DFT results

| crystal | symmetry | case | method | calculated band-gap energy [eV] |
|---|---|---|---|---|
| Fe₃Si₂ | R-3m, #166 | -1.5% biaxial strain in the (0001) plane | OFR2 | 0.00 |
| FeCo₂Si | P4/mmm, #123 | - | OFR2 | 0.00 |
| BiTeS | C2/m, #12 | -1% biaxial strain in the (001) plane | HSE06 | 0.00 |
| MgPbP2 | I-42d | +1.6% uniaxial strain along [001] | r2SCANh | 1.20 |